First-principles data

* copper molybdenum sulfide (CuMoS2) [P-3, #147]: r2SCAN+rVV10 ρ 5.76 g/cc, ΔE vs. competing phases 86 meV atom⁻¹, cohesive energy 4.73 eV atom⁻¹, Fermi-level density of states 0.15 per eV per atom
* CuBi2 intermetallic [P-3m1, #164], without spin polarization: optB86b-vdW ρ 9.96 g/cc, Fermi-level density of states 0.359 per eV per atom
* cobalt scandium vanadium nitride (CoSc2VN4) [P-1, #2]: r2SCAN+rVV10 ρ 4.85 g/cc, ΔE vs. competing phases 79 meV atom⁻¹, cohesive energy 6.11 eV atom⁻¹, Fermi-level density of states 0.23 per eV per atom
* tungsten rhenium carbide (WRe3C2) [P-3m1, #164]: DFT-r2SCAN ρ 18.12 g/cc, cohesive energy 7.71 eV atom⁻¹, Fermi-level density of states 0.354 per eV per atom
* Ti2NbAl2 intermetallic [Pnma, #62]: DFT-r2SCAN ρ 4.89 g/cc, ΔE vs. competing phases 26 meV atom⁻¹, cohesive energy 4.97 eV atom⁻¹, Fermi-level density of states 0.45 per eV per atom
* WCu3As4 [P63/mmc]: r2SCAN+rVV10 ρ 8.32 g/cc, ΔE vs. competing phases 187 meV atom⁻¹, cohesive energy 3.98 eV atom⁻¹, Fermi-level density of states 0.40 per eV per atom
* titanium zinc silicide (Ti2Zn3Si) [Cmcm, #63]: DFT-PBEsol ρ 6.22 g/cc, Fermi-level density of states 0.45 per eV per atom
* Cd3TeO5 [P21, #4]: r2SCAN+rVV10 ρ 7.35 g/cc, ΔE vs. competing phases 59 meV atom⁻¹, cohesive energy 3.56 eV atom⁻¹
* Sc3Co3Ge2As [P-62m, #189]: DFT-r2SCAN ρ 6.32 g/cc, cohesive energy 4.83 eV atom⁻¹, Fermi-level density of states 0.283 per eV per atom
* aluminum niobium oxide (AlNb3O6) [P-1, #2]: DFT-r2SCAN ρ 4.92 g/cc, ΔE vs. competing phases 155 meV atom⁻¹, cohesive energy 6.60 eV atom⁻¹, Fermi-level density of states 0.14 per eV per atom
* NbMoSn2 intermetallic [P2/c, #13]: DFT-r2SCAN ρ 8.42 g/cc, ΔE vs. competing phases 77 meV atom⁻¹, cohesive energy 4.66 eV atom⁻¹, Fermi-level density of states 0.44 per eV per atom
* strontium indium aluminum oxide (SrInAlO4) [P1, #1]: DFT-r2SCAN ρ 4.57 g/cc, ΔE vs. competing phases 108 meV atom⁻¹, cohesive energy 5.41 eV atom⁻¹
* GeRu2O6 [P-421m, #113], without spin polarization: DFT-r2SCAN ρ 6.81 g/cc, cohesive energy 5.11 eV atom⁻¹, Fermi-level density of states 0.29 per eV per atom
* calcium magnesium silicide (CaMg15Si8) [F-43m, #216]: DFT-r2SCAN ρ 2.00 g/cc, cohesive energy 2.92 eV atom⁻¹
* tin tantalum oxide (SnTaO4) [C2/c, #15]: r2SCAN+rVV10 ρ 7.96 g/cc, ΔE vs. competing phases 3 meV atom⁻¹, cohesive energy 6.45 eV atom⁻¹
* VSBr [P21/m]: r2SCAN+rVV10 ρ 4.10 g/cc, ΔE vs. competing phases 27 meV atom⁻¹, cohesive energy 4.35 eV atom⁻¹